Computed values

At the DFT-PBEsol level, NaGeNO [No. 29] (+1.5% shear strain between [001] and [010]) (remark: doubtful) shows a shortest distance from Ge to its first shell of neighbours of 1.751 Å.
According to DFT-PBEsol, GeSi2N4 [No. 9] has a shortest distance from Ge to its first shell of neighbours of 1.831 Å and a longest distance from Ge to its first shell of neighbours of 1.856 Å.
At the DFT-r2SCAN level, Ge6SeTe5 [No. 8] shows a shortest distance from Ge to its first shell of neighbours of 2.598 Å and a longest distance from Ge to its first shell of neighbours of 3.327 Å.
According to DFT-r2SCAN, Si8C7Ge [No. 6] has a shortest distance from Ge to its first shell of neighbours of 2.182 Å and a longest distance from Ge to its first shell of neighbours of 2.226 Å.